hexagonal La2O3 [P-3m1], Sb on La's site, net spin 1 μB at charge -1 and 0 μB at charge -2, in a metastable form at charge -1 by DD-r2SCAN (remark: one charge is never the lowest (negative U); such values missed their lab check) -> E$_{rel}$ (q = -1, from the q = -2 geometry) 1.01 eV, Huang-Rhys parameter for charge state -1, from the relaxed geometry of charge state -2 40, effective phonon frequency ħΩ for charge state -1 in the -1/-2 configuration coordinate diagram 20 meV, E$_{rel}$ (q = -2, from the q = -1 geometry) 1.15 eV, Huang-Rhys parameter for charge state -2, from the relaxed geometry of charge state -1 41, effective phonon frequency ħΩ for charge state -2 in the -1/-2 configuration coordinate diagram 24 meV
one Mo atom on free-standing pristine monolayer 1T-SnS2, at its deepest site by r2SCAN+rVV10 (remark: a lower state that displaces an atom of the sheet isn't counted) -> Hirshfeld-partitioned spin magnetization on Mo 0.00 Bohr magnetons, N↑ − N↓ 0.0 Bohr magnetons